Relaxed structures from a DFT study of an adlayer of MoO2 on Mo(321)

They can include metastable forms and reference structures, such as a clean host or a free molecule. Learned potentials proposed many of the starting structures, and made any amorphous part.

A slab (Mo75O18), relaxed in rev-vdW-DF2 with the first 30 atoms held:
93
Lattice="9.9571 0 0 -1.9914 11.1768 0 0 0 27.5" pbc="T T F"
Mo 0 0 6
Mo 7.966 1.863 6
Mo 5.974 3.726 6
Mo 3.983 5.588 6
Mo 1.991 7.451 6
Mo 0 9.314 6
Mo 2.987 0.532 6.841
Mo 0.996 2.395 6.841
Mo 8.961 4.258 6.841
Mo 6.97 6.121 6.841
Mo 4.978 7.983 6.841
Mo 2.987 9.846 6.841
Mo 5.974 1.065 7.683
Mo 3.983 2.927 7.683
Mo 1.991 4.79 7.683
Mo 0 6.653 7.683
Mo 7.966 8.516 7.683
Mo 5.974 10.379 7.683
Mo 8.961 1.597 8.525
Mo 6.97 3.46 8.525
Mo 4.978 5.322 8.525
Mo 2.987 7.185 8.525
Mo 0.996 9.048 8.525
Mo -0.996 10.911 8.525
Mo 3.983 0.266 9.366
Mo 1.991 2.129 9.366
Mo 0 3.992 9.366
Mo 7.966 5.854 9.366
Mo 5.974 7.717 9.366
Mo 3.983 9.58 9.366
Mo 6.97 0.812 10.188
Mo 4.97 2.679 10.202
Mo 2.989 4.538 10.214
Mo 0.998 6.394 10.209
Mo -0.997 8.244 10.203
Mo 6.965 10.119 10.201
Mo 0.038 1.327 11.049
Mo 7.995 3.185 11.033
Mo 0.025 10.644 11.045
Mo 5.983 5.073 11.077
Mo 4.01 6.912 11.056
Mo 2.003 8.788 11.053
Mo 4.975 0.008 11.873
Mo 2.999 1.879 11.892
Mo 1.019 3.734 11.911
Mo -0.987 5.598 11.91
Mo 6.969 7.45 11.903
Mo 4.983 9.321 11.869
Mo 7.955 0.542 12.743
Mo 5.971 2.421 12.726
Mo -0.011 8.021 12.744
Mo 7.967 9.864 12.717
Mo 3.971 4.303 12.799
Mo 1.986 6.149 12.756
Mo 8.98 2.885 13.517
Mo 2.983 8.504 13.498
Mo 1.057 0.986 13.566
Mo 6.971 4.756 13.554
Mo 0.986 10.42 13.629
Mo 4.955 6.71 13.743
Mo 4.065 1.714 14.381
Mo 0.076 5.467 14.416
Mo 7.959 7.323 14.419
Mo 5.942 9.116 14.394
Mo 4.012 11.04 14.376
Mo 1.999 3.486 14.459
O 8.353 4.074 15.07
O 0.25 2.078 15.152
O 6.394 5.904 15.175
O 2.236 9.549 15.159
Mo 8.79 0.513 15.265
Mo 6.783 2.408 15.352
Mo 4.784 4.241 15.444
Mo 2.827 6.096 15.37
Mo 0.796 7.97 15.36
Mo -1.239 9.736 15.402
O 5.392 1.105 15.851
O 3.401 2.896 15.864
O 7.238 8.532 15.869
O 5.236 10.277 15.9
O 1.038 4.497 16.003
O -0.76 6.539 15.969
Mo 3.934 8.514 16.283
O 8.256 1.859 16.729
O 2.277 7.475 16.72
O -0.017 9.32 16.683
O 6.338 3.815 16.77
O 3.958 5.356 16.751
Mo -0.374 3.345 16.997
Mo 7.811 5.167 16.985
O 4.941 7.957 17.504
O 0.125 3.313 18.588
O 7.855 5.675 18.571

A slab (Mo75O18), relaxed in rev-vdW-DF2 with the first 30 atoms held:
93
Lattice="9.9571 0 0 -1.9914 11.1768 0 0 0 27.5" pbc="T T F"
Mo 0 0 6
Mo 7.966 1.863 6
Mo 5.974 3.726 6
Mo 3.983 5.588 6
Mo 1.991 7.451 6
Mo 0 9.314 6
Mo 2.987 0.532 6.841
Mo 0.996 2.395 6.841
Mo 8.961 4.258 6.841
Mo 6.97 6.121 6.841
Mo 4.978 7.983 6.841
Mo 2.987 9.846 6.841
Mo 5.974 1.065 7.683
Mo 3.983 2.927 7.683
Mo 1.991 4.79 7.683
Mo 0 6.653 7.683
Mo 7.966 8.516 7.683
Mo 5.974 10.379 7.683
Mo 8.961 1.597 8.525
Mo 6.97 3.46 8.525
Mo 4.978 5.322 8.525
Mo 2.987 7.185 8.525
Mo 0.996 9.048 8.525
Mo -0.996 10.911 8.525
Mo 3.983 0.266 9.366
Mo 1.991 2.129 9.366
Mo 0 3.992 9.366
Mo 7.966 5.854 9.366
Mo 5.974 7.717 9.366
Mo 3.983 9.58 9.366
Mo 6.973 0.812 10.205
Mo 4.969 2.667 10.191
Mo 2.979 4.534 10.191
Mo 0.993 6.403 10.204
Mo -0.998 8.254 10.2
Mo 6.967 10.121 10.195
Mo 7.981 3.204 11.046
Mo 4.02 6.905 11.022
Mo 0.042 10.634 11.049
Mo 0.028 1.324 11.059
Mo 5.985 5.062 11.07
Mo 2.021 8.778 11.077
Mo 4.993 0.006 11.887
Mo 2.998 1.867 11.888
Mo 1.013 3.729 11.885
Mo -0.99 5.591 11.897
Mo 6.984 7.449 11.905
Mo 4.996 9.327 11.882
Mo 5.983 2.404 12.737
Mo 3.961 4.265 12.732
Mo 7.973 9.858 12.73
Mo 7.957 0.558 12.752
Mo 1.984 6.119 12.778
Mo -0.002 8.003 12.758
Mo 0.996 0.992 13.535
Mo 3.061 8.434 13.507
Mo 8.977 2.936 13.568
Mo 6.949 4.794 13.616
Mo 4.971 6.73 13.597
Mo 1.009 10.44 13.648
Mo 4.008 1.706 14.425
Mo 0.086 5.433 14.397
Mo 8.011 7.285 14.435
Mo 6.045 9.173 14.403
Mo 4.035 11.015 14.393
Mo 1.896 3.435 14.459
O 0.215 2.104 15.081
O 2.296 9.457 15.092
O 8.174 3.879 15.216
Mo 6.725 2.392 15.298
Mo 4.556 4.332 15.296
O 5.961 5.838 15.262
Mo 0.82 7.976 15.259
Mo 8.792 0.592 15.365
Mo -1.138 9.872 15.414
Mo 2.744 6.076 15.512
O 7.359 8.545 15.845
O 5.261 1.023 15.938
O 3.301 2.936 15.879
O 1.347 4.768 15.907
O -0.675 6.578 15.937
O 5.314 10.342 15.962
Mo 7.495 5.416 16.504
O 6.125 3.821 16.631
Mo 1.571 10.989 16.577
O 0.334 9.338 16.694
O -1.972 11.065 16.675
O 3.548 7.259 16.771
Mo 4.375 8.938 17.061
O 2.717 0.818 17.603
O 2.987 10.003 17.588
O 7.275 6.232 17.949
O 5.389 8.723 18.376

A slab (Mo76O20), relaxed in rev-vdW-DF2 with the first 30 atoms held:
96
Lattice="9.9571 0 0 -1.9914 11.1768 0 0 0 27.5" pbc="T T F"
Mo 0 0 6
Mo 7.966 1.863 6
Mo 5.974 3.726 6
Mo 3.983 5.588 6
Mo 1.991 7.451 6
Mo 0 9.314 6
Mo 2.987 0.532 6.841
Mo 0.996 2.395 6.841
Mo 8.961 4.258 6.841
Mo 6.97 6.121 6.841
Mo 4.978 7.983 6.841
Mo 2.987 9.846 6.841
Mo 5.974 1.065 7.683
Mo 3.983 2.927 7.683
Mo 1.991 4.79 7.683
Mo 0 6.653 7.683
Mo 7.966 8.516 7.683
Mo 5.974 10.379 7.683
Mo 8.961 1.597 8.525
Mo 6.97 3.46 8.525
Mo 4.978 5.322 8.525
Mo 2.987 7.185 8.525
Mo 0.996 9.048 8.525
Mo -0.996 10.911 8.525
Mo 3.983 0.266 9.366
Mo 1.991 2.129 9.366
Mo 0 3.992 9.366
Mo 7.966 5.854 9.366
Mo 5.974 7.717 9.366
Mo 3.983 9.58 9.366
Mo 6.972 0.811 10.189
Mo 4.97 2.674 10.202
Mo 2.987 4.541 10.209
Mo 0.997 6.396 10.213
Mo -1.001 8.245 10.207
Mo 6.964 10.124 10.201
Mo 0.044 1.323 11.047
Mo 7.987 3.186 11.035
Mo 4.012 6.911 11.048
Mo 0.03 10.636 11.037
Mo 5.982 5.074 11.069
Mo 2.003 8.79 11.054
Mo 4.981 0.007 11.884
Mo 2.996 1.885 11.889
Mo 1.011 3.74 11.91
Mo -0.994 5.591 11.917
Mo 6.973 7.45 11.9
Mo 4.987 9.321 11.881
Mo 7.957 0.543 12.741
Mo 5.973 2.42 12.715
Mo -0.022 8.01 12.746
Mo 7.965 9.865 12.724
Mo 3.959 4.293 12.773
Mo 1.965 6.155 12.764
Mo 1.03 1.026 13.531
Mo 8.976 2.883 13.521
Mo 3.032 8.473 13.521
Mo 6.947 4.745 13.555
Mo 0.983 10.437 13.611
Mo 4.976 6.682 13.676
Mo 4.04 1.69 14.404
Mo 7.941 7.302 14.433
Mo 5.945 9.122 14.424
Mo 4.097 11.073 14.382
Mo 1.989 3.508 14.481
Mo 0.074 5.439 14.451
O 8.242 3.982 15.092
O 2.097 9.409 15.059
O 0.237 2.064 15.156
O 6.376 5.891 15.18
Mo 8.805 0.503 15.274
Mo 2.849 6.117 15.331
Mo -1.21 9.748 15.326
Mo 6.761 2.402 15.362
Mo 4.781 4.241 15.409
Mo 0.738 7.871 15.363
O 5.281 1.048 15.934
O 3.403 2.943 15.871
O 7.282 8.546 15.88
O 5.321 10.332 15.935
O 0.926 4.412 16.043
O -0.824 6.483 16.001
Mo 3.893 8.662 16.515
Mo 1.514 11.006 16.544
O 8.215 1.813 16.74
O 3.964 5.42 16.702
O 2.282 7.461 16.697
O 0.171 9.453 16.681
O 6.272 3.784 16.79
Mo -0.43 3.303 17.049
Mo 7.757 5.133 17.012
O 2.914 10.02 17.421
O 2.645 0.881 17.528
O 4.987 7.936 17.548
O 0.051 3.279 18.644
O 7.786 5.64 18.598

A slab (Mo76O20), relaxed in rev-vdW-DF2 with the first 30 atoms held:
96
Lattice="9.9571 0 0 -1.9914 11.1768 0 0 0 27.5" pbc="T T F"
Mo 0 0 6
Mo 7.966 1.863 6
Mo 5.974 3.726 6
Mo 3.983 5.588 6
Mo 1.991 7.451 6
Mo 0 9.314 6
Mo 2.987 0.532 6.841
Mo 0.996 2.395 6.841
Mo 8.961 4.258 6.841
Mo 6.97 6.121 6.841
Mo 4.978 7.983 6.841
Mo 2.987 9.846 6.841
Mo 5.974 1.065 7.683
Mo 3.983 2.927 7.683
Mo 1.991 4.79 7.683
Mo 0 6.653 7.683
Mo 7.966 8.516 7.683
Mo 5.974 10.379 7.683
Mo 8.961 1.597 8.525
Mo 6.97 3.46 8.525
Mo 4.978 5.322 8.525
Mo 2.987 7.185 8.525
Mo 0.996 9.048 8.525
Mo -0.996 10.911 8.525
Mo 3.983 0.266 9.366
Mo 1.991 2.129 9.366
Mo 0 3.992 9.366
Mo 7.966 5.854 9.366
Mo 5.974 7.717 9.366
Mo 3.983 9.58 9.366
Mo 6.968 0.808 10.194
Mo 4.981 2.681 10.206
Mo 2.995 4.537 10.212
Mo 0.995 6.391 10.21
Mo -1.002 8.243 10.21
Mo 6.963 10.116 10.19
Mo 0.028 1.325 11.024
Mo 2.02 8.781 11.032
Mo 0.024 10.637 11.037
Mo 7.989 3.189 11.053
Mo 5.994 5.068 11.1
Mo 4.018 6.914 11.051
Mo 4.989 0.013 11.882
Mo 3.012 1.876 11.889
Mo 1.001 3.723 11.906
Mo -0.989 5.588 11.91
Mo 6.968 7.444 11.917
Mo 4.998 9.303 11.897
Mo 7.965 0.532 12.72
Mo 1.983 6.159 12.733
Mo -0.023 8.007 12.74
Mo 7.982 9.873 12.723
Mo 5.971 2.407 12.764
Mo 3.982 4.287 12.776
Mo 1.042 1.032 13.523
Mo 8.917 2.865 13.524
Mo 2.983 8.494 13.48
Mo 1.049 10.367 13.546
Mo 6.947 4.75 13.594
Mo 4.944 6.7 13.762
Mo 2.092 3.603 14.376
Mo 0.061 5.485 14.403
Mo 5.991 9.096 14.438
Mo 4.056 11.071 14.398
Mo 3.992 1.677 14.463
Mo 7.993 7.287 14.468
O 2.287 0.272 15.135
O 0.222 1.974 15.193
O 8.391 3.996 15.206
O 6.129 5.75 15.246
O 2.253 9.529 15.153
Mo -1.145 9.832 15.246
Mo 8.681 0.485 15.342
Mo 0.78 7.965 15.336
Mo 6.739 2.423 15.438
Mo 2.8 6.105 15.392
Mo 4.7 4.227 15.461
O 5.37 1.094 15.908
O 1.027 4.47 15.921
O 7.417 8.594 15.89
O 5.205 10.242 15.942
O 3.109 2.712 16.02
O -0.686 6.613 15.995
Mo 3.897 8.553 16.29
O 2.196 7.518 16.709
O -1.678 11.138 16.731
O 8.241 1.867 16.786
O 6.276 3.894 16.811
O 3.843 5.328 16.788
Mo 1.49 1.552 16.869
Mo -0.239 3.188 16.862
Mo 7.538 5.505 16.866
O 4.725 8.092 17.671
O 8.845 4.529 17.875
O 6.949 6.596 17.968
O 0.968 2.519 18.32

A slab (Mo76O20, net moment 0.9 μB), relaxed in rev-vdW-DF2 with the first 30 atoms held:
96
Lattice="9.9571 0 0 -1.9914 11.1768 0 0 0 27.5" pbc="T T F"
Mo 0 0 6
Mo 7.966 1.863 6
Mo 5.974 3.726 6
Mo 3.983 5.588 6
Mo 1.991 7.451 6
Mo 0 9.314 6
Mo 2.987 0.532 6.841
Mo 0.996 2.395 6.841
Mo 8.961 4.258 6.841
Mo 6.97 6.121 6.841
Mo 4.978 7.983 6.841
Mo 2.987 9.846 6.841
Mo 5.974 1.065 7.683
Mo 3.983 2.927 7.683
Mo 1.991 4.79 7.683
Mo 0 6.653 7.683
Mo 7.966 8.516 7.683
Mo 5.974 10.379 7.683
Mo 8.961 1.597 8.525
Mo 6.97 3.46 8.525
Mo 4.978 5.322 8.525
Mo 2.987 7.185 8.525
Mo 0.996 9.048 8.525
Mo -0.996 10.911 8.525
Mo 3.983 0.266 9.366
Mo 1.991 2.129 9.366
Mo 0 3.992 9.366
Mo 7.966 5.854 9.366
Mo 5.974 7.717 9.366
Mo 3.983 9.58 9.366
Mo 6.969 0.805 10.195
Mo 4.975 2.677 10.204
Mo 2.99 4.537 10.211
Mo 0.994 6.391 10.212
Mo -1.001 8.243 10.212
Mo 6.965 10.114 10.191
Mo 0.027 1.325 11.023
Mo 7.978 3.194 11.032
Mo 2.021 8.784 11.04
Mo 0.025 10.638 11.044
Mo 5.985 5.072 11.08
Mo 4.016 6.917 11.052
Mo 4.99 0.009 11.886
Mo 3.014 1.873 11.892
Mo 1.003 3.72 11.905
Mo -0.989 5.586 11.91
Mo 6.97 7.439 11.922
Mo 5.002 9.303 11.9
Mo 7.966 0.536 12.719
Mo 1.985 6.158 12.74
Mo -0.019 8.004 12.747
Mo 7.988 9.871 12.73
Mo 5.975 2.414 12.755
Mo 3.982 4.289 12.776
Mo 1.037 1.033 13.536
Mo 8.913 2.877 13.514
Mo 2.985 8.495 13.489
Mo 6.937 4.763 13.583
Mo 1.05 10.376 13.566
Mo 4.95 6.702 13.772
Mo 2.097 3.595 14.382
Mo 0.063 5.469 14.406
Mo 6.006 9.105 14.44
Mo 4.076 11.075 14.398
Mo 4.006 1.672 14.462
Mo 8.001 7.285 14.482
O 0.184 2.096 15.108
O 8.277 4.054 15.089
O 2.273 0.296 15.158
O 2.242 9.52 15.164
Mo 8.73 0.521 15.341
O 6.143 5.75 15.26
Mo 0.791 7.955 15.341
Mo -1.15 9.846 15.262
Mo 6.758 2.419 15.419
Mo 2.804 6.091 15.4
Mo 4.708 4.226 15.464
O 5.384 1.094 15.906
O 1.054 4.459 15.929
O 7.424 8.592 15.898
O 5.228 10.249 15.939
O 3.115 2.705 16.006
O -0.667 6.599 16.001
Mo 3.919 8.545 16.288
O 2.216 7.511 16.714
O -1.715 11.156 16.704
O 8.269 1.893 16.754
O 6.291 3.871 16.806
O 3.852 5.315 16.796
Mo -0.125 3.123 16.891
Mo 7.591 5.442 16.854
Mo 1.691 1.428 17.06
O 4.786 8.047 17.63
O 8.944 4.429 17.864
O 7.036 6.525 17.98
O 2.166 1.376 18.664

A slab (Mo78O24), relaxed in rev-vdW-DF2 with the first 30 atoms held:
102
Lattice="9.9571 0 0 -1.9914 11.1768 0 0 0 27.5" pbc="T T F"
Mo 0 0 6
Mo 7.966 1.863 6
Mo 5.974 3.726 6
Mo 3.983 5.588 6
Mo 1.991 7.451 6
Mo 0 9.314 6
Mo 2.987 0.532 6.841
Mo 0.996 2.395 6.841
Mo 8.961 4.258 6.841
Mo 6.97 6.121 6.841
Mo 4.978 7.983 6.841
Mo 2.987 9.846 6.841
Mo 5.974 1.065 7.683
Mo 3.983 2.927 7.683
Mo 1.991 4.79 7.683
Mo 0 6.653 7.683
Mo 7.966 8.516 7.683
Mo 5.974 10.379 7.683
Mo 8.961 1.597 8.525
Mo 6.97 3.46 8.525
Mo 4.978 5.322 8.525
Mo 2.987 7.185 8.525
Mo 0.996 9.048 8.525
Mo -0.996 10.911 8.525
Mo 3.983 0.266 9.366
Mo 1.991 2.129 9.366
Mo 0 3.992 9.366
Mo 7.966 5.854 9.366
Mo 5.974 7.717 9.366
Mo 3.983 9.58 9.366
Mo 6.965 0.802 10.196
Mo 4.969 2.669 10.206
Mo 2.974 4.524 10.222
Mo 0.987 6.377 10.227
Mo -1 8.235 10.216
Mo 6.971 10.105 10.204
Mo 0.018 1.32 11.014
Mo 7.977 3.19 11.021
Mo 5.982 5.051 11.029
Mo 3.992 6.916 11.025
Mo 2.004 8.769 11.017
Mo 0.019 10.634 11.01
Mo 4.998 0.016 11.884
Mo 2.999 1.882 11.923
Mo 7.006 7.429 11.926
Mo 5.008 9.317 11.903
Mo 1.002 3.725 11.952
Mo -0.984 5.577 11.967
Mo 7.941 0.557 12.736
Mo 5.945 2.414 12.764
Mo 3.955 4.289 12.761
Mo 1.958 6.139 12.776
Mo -0.03 7.99 12.773
Mo 7.953 9.848 12.751
Mo 1.023 1.027 13.488
Mo 8.956 2.853 13.512
Mo 6.995 4.731 13.522
Mo 5.026 6.628 13.515
Mo 3.045 8.495 13.507
Mo 1.069 10.37 13.473
Mo 5.943 9.18 14.402
Mo 3.847 11.07 14.43
Mo 3.827 1.752 14.528
Mo 1.943 3.583 14.623
Mo -0.024 5.433 14.693
Mo 7.884 7.298 14.732
O 2.328 0.31 14.986
O 0.242 2.093 14.999
O 8.181 3.93 15.019
O 6.274 5.892 15.019
O 4.335 7.819 15.024
O 2.335 9.685 15.007
Mo 4.867 4.327 15.327
Mo 2.902 6.209 15.294
Mo 0.919 8.073 15.272
Mo -1.054 9.938 15.286
Mo 8.844 0.546 15.409
Mo 6.843 2.369 15.443
O 5.212 10.331 15.973
O 5.339 0.859 16.208
O 2.826 2.312 16.366
O 0.825 4.163 16.353
O 8.884 5.987 16.444
O 6.984 7.789 16.574
O 4.078 5.494 16.823
O 2.139 7.379 16.783
O 0.204 9.261 16.756
O -1.728 11.106 16.814
O 8.253 1.877 16.938
O 6.067 3.68 16.866
Mo 6.911 9.691 17.136
Mo 2.694 4.187 17.227
Mo 0.807 6.035 17.22
Mo 4.623 2.481 17.295
Mo -1.1 7.896 17.262
Mo 6.905 0.69 17.601
O 5.863 10.627 18.543
O 1.782 5.12 18.615
O -0.068 7.046 18.619
O 8.005 9.004 18.569
O 5.894 1.64 18.723
O 3.669 3.242 18.681

A slab (Mo78O24), relaxed in rev-vdW-DF2 with the first 30 atoms held:
102
Lattice="9.9571 0 0 -1.9914 11.1768 0 0 0 27.5" pbc="T T F"
Mo 0 0 6
Mo 7.966 1.863 6
Mo 5.974 3.726 6
Mo 3.983 5.588 6
Mo 1.991 7.451 6
Mo 0 9.314 6
Mo 2.987 0.532 6.841
Mo 0.996 2.395 6.841
Mo 8.961 4.258 6.841
Mo 6.97 6.121 6.841
Mo 4.978 7.983 6.841
Mo 2.987 9.846 6.841
Mo 5.974 1.065 7.683
Mo 3.983 2.927 7.683
Mo 1.991 4.79 7.683
Mo 0 6.653 7.683
Mo 7.966 8.516 7.683
Mo 5.974 10.379 7.683
Mo 8.961 1.597 8.525
Mo 6.97 3.46 8.525
Mo 4.978 5.322 8.525
Mo 2.987 7.185 8.525
Mo 0.996 9.048 8.525
Mo -0.996 10.911 8.525
Mo 3.983 0.266 9.366
Mo 1.991 2.129 9.366
Mo 0 3.992 9.366
Mo 7.966 5.854 9.366
Mo 5.974 7.717 9.366
Mo 3.983 9.58 9.366
Mo 6.964 0.81 10.209
Mo 5.006 2.653 10.189
Mo 2.976 4.554 10.185
Mo 0.995 6.395 10.214
Mo -1.01 8.272 10.215
Mo 6.971 10.099 10.214
Mo -0.015 1.322 11.023
Mo 5.982 5.05 11.035
Mo 7.991 3.171 11.078
Mo 3.997 6.9 11.062
Mo 1.997 8.773 11.052
Mo 0.006 10.623 11.052
Mo 3.009 1.906 11.813
Mo 1.02 3.75 11.917
Mo -0.968 5.615 11.876
Mo 6.97 7.442 11.93
Mo 4.984 9.312 11.864
Mo 3.014 11.173 11.896
Mo 4.043 4.185 12.644
Mo 0.028 7.92 12.742
Mo 7.993 0.43 12.754
Mo 6.028 2.39 12.817
Mo 2.058 6.112 12.795
Mo 8.006 9.796 12.859
Mo 0.969 1.126 13.429
Mo 7.027 4.812 13.483
Mo 1.032 10.547 13.494
Mo 9.082 2.981 13.633
Mo 3.003 8.524 13.563
Mo 5.018 6.682 13.697
Mo 3.908 1.722 14.289
O 3.205 5.073 14.291
O 7.023 1.301 14.363
Mo 0.015 5.468 14.402
O -0.938 8.668 14.416
Mo 5.915 9.047 14.365
Mo 3.915 10.795 14.591
Mo 1.941 3.478 14.662
Mo 7.823 7.064 14.798
Mo 4.952 4.101 15.268
Mo 0.954 8.322 15.292
Mo 8.741 0.696 15.407
O 8.806 2.677 15.638
O 3.003 9.161 15.555
O 0.645 10.178 15.601
Mo 1.572 0.644 15.74
O 5.052 6.073 15.698
O 4.798 0.853 15.912
Mo 7.646 4.273 15.858
O 1.257 4.952 16.011
O 6.752 8.375 16.01
Mo 3.631 7.288 16.243
O 1.465 2.45 16.383
O 6.228 3.146 16.462
O 7.795 5.963 16.655
O -1.902 10.822 16.666
Mo -0.171 6.474 16.752
Mo 3.477 2.278 16.877
O 1.663 7.44 16.896
Mo 4.956 9.13 16.863
O 7.817 1.002 17.341
Mo 6.047 0.761 17.399
O -0.936 8.117 17.61
Mo 2.196 4.884 17.721
O 3.606 6.003 17.849
Mo 7.923 9.483 18.039
O 3.818 10.292 18.086
O 4.804 1.801 18.291
O 2.715 3.335 18.437
O 6.191 9.076 18.431
O 0.645 5.416 18.462
O -1.34 10.201 19.403

A slab (Mo78O24), relaxed in rev-vdW-DF2 with the first 30 atoms held:
102
Lattice="9.9571 0 0 -1.9914 11.1768 0 0 0 27.5" pbc="T T F"
Mo 0 0 6
Mo 7.966 1.863 6
Mo 5.974 3.726 6
Mo 3.983 5.588 6
Mo 1.991 7.451 6
Mo 0 9.314 6
Mo 2.987 0.532 6.841
Mo 0.996 2.395 6.841
Mo 8.961 4.258 6.841
Mo 6.97 6.121 6.841
Mo 4.978 7.983 6.841
Mo 2.987 9.846 6.841
Mo 5.974 1.065 7.683
Mo 3.983 2.927 7.683
Mo 1.991 4.79 7.683
Mo 0 6.653 7.683
Mo 7.966 8.516 7.683
Mo 5.974 10.379 7.683
Mo 8.961 1.597 8.525
Mo 6.97 3.46 8.525
Mo 4.978 5.322 8.525
Mo 2.987 7.185 8.525
Mo 0.996 9.048 8.525
Mo -0.996 10.911 8.525
Mo 3.983 0.266 9.366
Mo 1.991 2.129 9.366
Mo 0 3.992 9.366
Mo 7.966 5.854 9.366
Mo 5.974 7.717 9.366
Mo 3.983 9.58 9.366
Mo 6.965 0.802 10.212
Mo 4.975 2.662 10.211
Mo 2.981 4.52 10.211
Mo 0.992 6.389 10.21
Mo -0.999 8.25 10.208
Mo 6.963 10.113 10.21
Mo 0.016 1.322 11.028
Mo 7.985 3.183 11.029
Mo 5.995 5.049 11.027
Mo 3.999 6.91 11.028
Mo 2.012 8.775 11.029
Mo 0.021 10.638 11.029
Mo 3.004 1.859 11.922
Mo 1.007 3.733 11.919
Mo -0.972 5.579 11.911
Mo 6.99 7.451 11.919
Mo 4.989 9.324 11.911
Mo 3.01 11.173 11.916
Mo 7.936 0.547 12.785
Mo 5.965 2.421 12.765
Mo 3.958 4.281 12.762
Mo 1.968 6.135 12.768
Mo -0.006 8.005 12.761
Mo 7.942 9.873 12.758
Mo 1.017 0.994 13.536
Mo 9.024 2.887 13.52
Mo 7.014 4.757 13.527
Mo 5.002 6.579 13.534
Mo 3.049 8.479 13.524
Mo 1.041 10.344 13.535
Mo 3.985 1.751 14.387
Mo 1.866 3.595 14.427
Mo 7.982 7.34 14.368
Mo 5.835 9.183 14.415
Mo -0.165 5.506 14.594
Mo 3.802 11.099 14.601
O 0.29 2.138 15.044
O 8.328 4.053 15.031
O 4.274 7.725 15.045
O 2.357 9.635 15.048
O 2.251 0.254 15.057
O 6.234 5.837 15.061
Mo 8.884 0.531 15.442
Mo 6.93 2.505 15.361
Mo 2.911 6.127 15.4
Mo 0.959 8.089 15.355
Mo -1.085 9.878 15.445
Mo 4.884 4.31 15.451
O 7.204 8.437 15.938
O 3.181 2.779 16.015
O 1.421 4.646 16.183
O 5.391 10.198 16.185
O 4.97 0.438 16.53
O -1.039 6.036 16.493
O 8.186 1.877 16.855
O 6.223 3.674 16.901
O 2.192 7.417 16.855
O 0.249 9.247 16.903
O 0.307 0.011 16.959
O 4.267 5.606 16.955
Mo 4.865 2.311 17.244
Mo -1.146 7.914 17.219
Mo 6.778 0.664 17.378
Mo 0.746 6.26 17.38
Mo 2.965 4.324 17.557
Mo 6.897 9.997 17.591
O 3.674 3.03 18.648
O 7.565 8.585 18.584
O 2.024 5.374 18.706
O 5.892 1.534 18.758
O -0.132 7.098 18.755
O 6.049 11.033 18.804

A slab (Mo78O24), relaxed in rev-vdW-DF2 with the first 30 atoms held:
102
Lattice="9.9571 0 0 -1.9914 11.1768 0 0 0 27.5" pbc="T T F"
Mo 0 0 6
Mo 7.966 1.863 6
Mo 5.974 3.726 6
Mo 3.983 5.588 6
Mo 1.991 7.451 6
Mo 0 9.314 6
Mo 2.987 0.532 6.841
Mo 0.996 2.395 6.841
Mo 8.961 4.258 6.841
Mo 6.97 6.121 6.841
Mo 4.978 7.983 6.841
Mo 2.987 9.846 6.841
Mo 5.974 1.065 7.683
Mo 3.983 2.927 7.683
Mo 1.991 4.79 7.683
Mo 0 6.653 7.683
Mo 7.966 8.516 7.683
Mo 5.974 10.379 7.683
Mo 8.961 1.597 8.525
Mo 6.97 3.46 8.525
Mo 4.978 5.322 8.525
Mo 2.987 7.185 8.525
Mo 0.996 9.048 8.525
Mo -0.996 10.911 8.525
Mo 3.983 0.266 9.366
Mo 1.991 2.129 9.366
Mo 0 3.992 9.366
Mo 7.966 5.854 9.366
Mo 5.974 7.717 9.366
Mo 3.983 9.58 9.366
Mo 6.947 0.796 10.215
Mo 4.97 2.658 10.223
Mo 2.987 4.516 10.222
Mo 1.003 6.376 10.201
Mo -0.996 8.246 10.189
Mo 6.959 10.117 10.198
Mo 0.004 1.326 11.019
Mo 7.973 3.181 11.031
Mo 5.981 5.043 11.031
Mo 3.999 6.918 11.031
Mo 2.015 8.779 11.025
Mo 0.018 10.644 11.016
Mo 2.999 1.858 11.944
Mo 1.026 3.709 11.931
Mo -0.965 5.571 11.893
Mo 6.981 7.447 11.873
Mo 4.982 9.331 11.91
Mo 4.988 0.004 11.958
Mo -0.006 7.998 12.706
Mo 7.934 9.862 12.706
Mo 7.908 0.549 12.77
Mo 5.94 2.412 12.788
Mo 3.967 4.286 12.778
Mo 1.993 6.137 12.757
Mo 1.016 0.998 13.515
Mo 8.978 2.895 13.518
Mo 7.019 4.762 13.526
Mo 5.039 6.653 13.536
Mo 1.006 10.289 13.532
Mo 3.068 8.53 13.557
Mo 0.004 5.432 14.43
Mo 7.919 7.324 14.359
Mo 5.934 9.209 14.511
Mo 3.89 1.721 14.553
Mo 1.91 3.615 14.67
Mo 3.743 11.098 14.796
O 2.211 0.194 15.038
O 0.248 2.087 15.023
O 8.318 4.088 15.031
O 6.319 5.952 15.029
O 4.347 7.833 15.064
O 2.21 9.556 15.095
Mo 8.806 0.605 15.293
Mo 4.888 4.309 15.333
Mo 2.895 6.205 15.315
Mo 0.807 7.977 15.336
Mo -1.181 9.869 15.263
Mo 6.86 2.454 15.361
O 7.337 8.459 15.931
O -0.768 6.61 15.978
O 5.575 10.298 16.224
O 2.944 2.174 16.401
O 0.955 4.023 16.501
O 5.095 0.219 16.824
O 8.182 1.838 16.837
O 6.096 3.628 16.845
O 4.114 5.484 16.805
O 2.108 7.337 16.828
O -0.161 8.985 16.813
O -1.948 10.968 16.788
Mo 2.826 4.072 17.22
Mo 0.869 5.899 17.178
Mo 4.791 2.208 17.252
Mo 6.874 0.66 17.62
Mo 8.393 7.808 17.659
Mo 6.735 10.114 17.995
O 6.799 8.261 18.494
O 3.858 3.253 18.581
O 1.87 5.146 18.573
O -0.428 6.794 18.583
O 5.887 1.647 18.83
O 8.161 0.143 19.181
